First-principles data

* polar Pca2₁ ZrO2 with cation-site Al and anion-site F fractions of 3.12% and 1.56% respectively, cell relaxed to zero stress, single Zr31AlO63F SQS, lowest-energy polarization inversion path found with no imposed uniformity, 32 f.u.: PBEsol (remark: not checked against measurements) switching barrier 31.8 meV per formula unit
* polar orthorhombic (Pca21) ZrO2 with Ga on 6.25% of the cation sites and Nb on 6.25% of the cation sites, stress-free, one quasi-random Zr28Ga2Nb2O64 cell, uniform polarization reversal with oxygen crossing the cation planes, through Pbcm: r2SCAN (remark: not checked against measurements) switching barrier 134.5 meV per formula unit, energy of the reversed state relative to the start, with the dopants left in place 3.2 meV per formula unit, spontaneous polarization (half the charge switched along c) 75.5 μC/cm²
* Ca/Zr co-substituted wurtzite AlN with cation-site fractions of 4.17% Ca and 4.17% Zr, unstressed, one Al44Ca2Zr2N48 SQS, uniform polarity inversion across the flat-layer hexagonal state: r2SCAN (remark: not checked against measurements) switching barrier 212.4 meV per formula unit, energy of the reversed state relative to the start, with the dopants left in place 6.5 meV per formula unit, spontaneous polarization (half the charge switched along c) 128.1 μC/cm²
* wurtzite Al0.75Sc0.25N with Ca on 6.25% of the cation sites and compensating vacancies on 2.08% of the N sites, stress-free, one quasi-random Al33Sc12Ca3N47 cell, uniform polarization reversal through the layered hexagonal structure: LDA (remark: not checked against measurements) switching barrier 54.3 meV per formula unit, energy of the reversed state relative to the start, with the dopants left in place 17.0 meV per formula unit, spontaneous polarization (half the charge switched along c) 100.1 μC/cm²